When the (001) fcc zinc surface (7.7 Å film) is calculated with PBE (remark: doubtful: it includes the strain energy of another functional's geometry), the surface energy is 0.8 J/m2. As measured, Zn (P63/mmc) has a mean surface energy of 0.83 J/m² (at melting point). When the (010) P₂Te₃ surface in Pnma (5.8 Å film) is calculated with PBEsol (remark: doubtful: it includes the strain energy of another functional's geometry), the surface energy is 0.3 J/m2. We ran PET-OMat-S (machine-learned potential) on the (101̄0) hcp iridium surface (9.4 Å film) and found that its surface energy is 2.2 J/m2. We ran PET-OMAD-S (machine-learned potential) on the (010) B27 titanium monosilicide surface (3.6 Å film) and found that its surface energy is 2.2 J/m2.